crystal & space group & system & functional & remark & theoretical E$_g$^dir [eV] \\
\hline
Li3TaSSe3 & R3m & - & DD-r2SCANH & - & 5.290 \\
SrO2 & Cmcm & -2% uniaxial strain along [100] & B3LYP & - & 5.068 \\
AlO & Immm & - & PBEsol & - & 2.057 \\
RuTe2 & Pa-3 & at 3 GPa & HSE06 & - & 0.992 \\
CdCu$_2$GeSeTe$_3$ & Cm & +1.5% biaxial strain in the (001) plane, other dimensions held & HSE03+SOC & - & 0.295 \\
tetragonal zircon VBiO$_4$ & I4$_1$/amd & - & PBEsol & - & 2.539 \\
Al$_2$SSe$_2$ & Cc & +2% biaxial strain in the (010) plane, other dimensions held & r²SCAN & - & 3.103 \\
CaAl2As2 & R-3m & on the lattice of CaIn2As2 & HSE06 & - & 0.627 \\
Pb$_2$AgLiBr$_6$ & R3 & - & PBE0-1/3 & - & 5.310 \\
ordered MgS$_{0.5}$Se$_{0.25}$Te$_{0.25}$ & Cm & - & PBEsol & - & 1.028 \\
BeCs$_4$As$_2$ & R$\bar{3}$m & - & vdW-DF3-opt1 & - & 1.017 \\
cristobalite-type AlPO$_4$ & I$\bar{4}$ & - & HSE06 & - & 7.527 \\
WYN$_3$ & R3c & -2% uniaxial strain along [11-20] & TASK & - & 2.104 \\
ordered Ga$_{0.25}$In$_{0.5}$Al$_{0.25}$N & Cmmm & - & HSE06 & - & 1.770 \\
Cd$_5$PbSe$_6$ & C2/m & on the lattice of PbSn5Se6 & HSE03 & doubtful: a control may not isolate what it is meant to, or may not be quite as described & 1.672 \\
MgP$_4$ & P2$_1$/c & - & HSE06 & - & 1.358 \\